Within SCAN, ordered TaW0.5Mo0.5P2 (space group Pmm2, #25) (under uniaxial strain of +1% in the [100] direction) is found to have an electronic DOS in a window of about ±0.2 eV centered on the Fermi energy of 0.430 states/eV per atom.

As measured, Au (Fm-3m) has a shear modulus of 28.2 GPa (polycrystal), a Young's modulus of 78 GPa (293 K), a C11 of 192.9 GPa (single crystal) and a C12 of 162 GPa (cubic, single crystal, 298 K, adiabatic). Au was studied in DFT (r2SCAN), where its electronic DOS in a window of about ±0.2 eV centered on the Fermi energy equals 0.271 states/eV per atom, its mean carrier speed at the Fermi energy equals 14.26 10⁵ m/s, its G_Hill equals 20.80 GPa, its Hill Young's modulus EH equals 59.73 GPa, its c11 equals 170.9 GPa and its c12 equals 146.6 GPa.

ReB2 (space group Pmmn, #59) was studied in RPBE, where its electronic DOS in a window of about ±0.2 eV centered on the Fermi energy equals 0.294 states/eV per atom.

CsCl-type NiAl (+1.5% biaxial strain in (001), no Poisson relaxation) was studied in DFT (PBEsol), where its electronic DOS in a window of about ±0.2 eV centered on the Fermi energy equals 0.423 states/eV per atom, its mean carrier speed at the Fermi energy equals 7.282 10⁵ m/s, its strain energy per atom equals 5.532 meV per atom and its mean biaxial stress (tension positive) equals 5.047 GPa.

Within DFT (PBEsol), Sc3In2Ga3 (space group P-6m2, #187) is found to have an electronic DOS in a window of about ±0.2 eV centered on the Fermi energy of 0.822 states/eV per atom.

Within DFT (PBEsol), CdSnPSb (space group R3m, #160) is found to have an electronic DOS in a window of about ±0.2 eV centered on the Fermi energy of 0.375 states/eV per atom and a mean carrier speed at the Fermi energy of 4.226 10⁵ m/s.

Pb2NbSnO6 (space group P4/mmm, #123) was studied in RPBE, where its electronic DOS in a window of about ±0.2 eV centered on the Fermi energy equals 0.241 states/eV per atom.

ThCr2Si2-type BaRh2As2 ([100] axis strained by +2%, remaining dimensions unchanged) was studied in DFT (r2SCAN), where its electronic DOS in a window of about ±0.2 eV centered on the Fermi energy equals 0.723 states/eV per atom, its strain energy per atom equals 3.989 meV per atom and its σ (uniaxial, tension positive) equals 2.885 GPa.

CoMnO2 (space group R-3m, #166) was studied in RPBE, where its electronic DOS in a window of about ±0.2 eV centered on the Fermi energy equals 0.948 states/eV per atom, its mean carrier speed at the Fermi energy equals 0.846 10⁵ m/s, its spin polarization near the Fermi level equals 100 % and its highest spin magnetic moment among all atomic sites equals 4.397 Bohr magnetons.

Within DFT (PBE), CoPt2NiAl4 (space group Pm, #6) is found to have an electronic DOS in a window of about ±0.2 eV centered on the Fermi energy of 0.423 states/eV per atom.

Within DFT (PBE), CuMnP (space group P4/nmm, #129) (under uniaxial strain of +2.4% in the [100] direction) is found to have an electronic DOS in a window of about ±0.2 eV centered on the Fermi energy of 0.282 states/eV per atom, a highest spin magnetic moment among all atomic sites of 2.935 Bohr magnetons, a strain energy per atom of 2.630 meV per atom and a σ (uniaxial, tension positive) of 3.079 GPa.

Within DFT (r2SCAN), WN (space group P63mc, #186) is found to have an electronic DOS in a window of about ±0.2 eV centered on the Fermi energy of 0.655 states/eV per atom and a mean carrier speed at the Fermi energy of 4.067 10⁵ m/s.